With SevenNet-l3i5 (machine-learned potential), we obtain for WRe3P6Sb2 (space group Cm) (remark: doubtful: it relaxed to a cell whose proportions differ from the given one's by over 8%) a volume of 16.2 Å3/atom.

Calculations on SrPdS2O (space group Cmcm) with PET-OMat-S (machine-learned potential) yield a volume of 19.2 Å3/atom.